First-principles data

At the RPBE//rev-vdW-DF2 level, Mo(111) with adsorbed SiF₄ (remark: the same calculation in rev-vdW-DF2 missed its lab check) shows an adsorption energy (negative values indicate binding) of 0.11 eV and a formation energy (gas-phase references: HF, SiH₄, H₂) of -4.52 eV.

According to HISS + transition-state theory with r2SCAN prefactors, oxygen vacancy in amorphous In–Ga–Zn–O (In:Ga:Zn = 3:2:1) (N = 174 atoms, sample 2) (remark: a learned potential made the glass; not checked against measurements; the highest saddle's energy is only estimated; corrected for the glass's own relaxation) has a log₁₀(D / cm² s⁻¹) at 100 °C for E_F = E_CBM, including trapping at q = 0 of -29.2, a log₁₀(D / cm² s⁻¹) at 200 °C for E_F = E_CBM, including trapping at q = 0 of -23.0, a log₁₀(D / cm² s⁻¹) at 300 °C for E_F = E_CBM, including trapping at q = 0 of -18.9 and a log₁₀(D / cm² s⁻¹) at 400 °C for E_F = E_CBM, including trapping at q = 0 of -16.0.

At the r2SCAN with semicore states level, an O atom (bonded to 1 In and 3 Ga at 1.86 to 2.24 Å) in amorphous oxide with a metal composition of In:Ga:Zn = 2:1:2 (non-defective cell, melt-quench realization 2) (remark: such values missed their lab check; a learned potential made the glass) shows a NQCC C_Q for ¹⁷O of -2.01 MHz.

At the ωB97M-V//ωB97X-D3(BJ) level, the gas-phase ligand exchange Ni(CH2CHCH2)Cp + Al(CH3)2Cl → NiCpCl + Al(CH2CHCH2)(CH3)2 (remark: not checked against measurements) shows a molar reaction enthalpy Δ_rH at T = 298 K of 82.0 kJ mol⁻¹, a reaction Gibbs energy Δ_rG at 100 °C and 1 bar of 76.0 kJ mol⁻¹, a reaction Gibbs energy Δ_rG at 200 °C and 1 bar of 74.3 kJ mol⁻¹, a reaction Gibbs energy Δ_rG at 300 °C and 1 bar of 72.7 kJ mol⁻¹ and a reaction Gibbs energy Δ_rG at 400 °C and 1 bar of 71.1 kJ mol⁻¹.